Formula & Case & Theory & Remark & new iodine–lanthanum bond length in the product [Å] \\
\hline
LaF$_3$(0001) facet & ligand transfer F* + HI → I* + HF, which hands I to a top La atom (originally bonded to 9 F), 1.33 nm² cell & r2SCAN+rVV10 & other bonds change too & 3.46 \\